Within SevenNet-0 (machine-learned potential), the sodium manganese zinc phosphide Na₂MnZnP₂ in P-4m2 is found to have a cell volume per atom of 18.6 Å³/atom.
ordered Hg₀.₅Zn₀.₅S in P3m1 was studied in PBEsol, where its cell volume per atom equals 22.2 Å³/atom.